Simulation summary

Within HSE06, C16H18 (space group C2/c) is found to have a theoretical E_gap of 4.78 eV.